DFT results

Within hybrid DFT (HSE06), monoclinic AgCd2InSe4 (#8) is found to have a calculated minimum direct band gap of 0.752 eV.
orthorhombic GeH3Cl (chlorogermane) (#36) was studied in vdW-DF, where its calculated minimum direct band gap equals 4.648 eV.
C30H20 (P-1) (at 2 GPa) was studied in HISS, where its calculated minimum direct band gap equals 2.227 eV.
monoclinic Cu4HfSe6Zr (#6) was studied in DFT (LDA), where its calculated minimum direct band gap equals 0.310 eV.